{"formula": "BaCd2CoF8", "sg": "P2/m, #10", "xc": "r2SCAN+U", "average electron effective mass [m₀]": 0.52}
{"formula": "C30H30O6S2", "sg": "C2, #5", "xc": "r2SCAN+rVV10", "average electron effective mass [m₀]": 12.00}